1. O_2Ge≡Si• near the interface of SiO₂ on Ge(001), 1.1 Å into the amorphous SiO2 from interface 2, total charge 0, reaction: Si• + H2 → Si-H + H: LC-ωPBE (remark: one path at one site in one model; the dangling bond's spin starts on another atom; the bonds that change differ from those named; the released atom ends up bonded, not free; the same calculation in HSE06 missed its lab check) forward barrier 1.30 eV, reverse barrier 1.47 eV, reaction energy (final less initial state) -0.17 eV
2. bare GaN(10-10), ordered monolayer of the carboxylic acid C3H6O2 (R-COOH → RCOO* + H*, R = ethyl, H* on a surface anion), 4.06 molecules per nm², 2 per cell: optB88-vdW on rev-vdW-DF2 geometries (remark: this kind of calculation missed its lab check; such changes were mostly too negative) change in work function on coating (the step in the vacuum level, with no band bending) -0.93 eV